Compound	Symmetry	Case	Theory	Remark	Result
WMo3S4Te4	Pm	+3% biaxial strain in the (001) plane, other dimensions held	rev-vdW-DF2	-	hole mass (harmonic mean over directions) 0.991 m_e; energy relative to the unstrained cell 22.82 meV/atom; mean in-plane stress, positive in tension 5.401 GPa
In4AlGaSe3S3	#8	(001) biaxial strain, ε = +1%	PBE+D3(BJ)	-	hole mass (harmonic mean over directions) 0.385 m_e; energy relative to the unstrained cell 0.963 meV/atom; mean in-plane stress, positive in tension 0.651 GPa
Cu3TeS3Cl	#160	-	mBJ	doubtful	hole mass (harmonic mean over directions) 1.121 m_e
α-NaS	#189	-	DFT (LDA)	-	hole mass (harmonic mean over directions) 0.970 m_e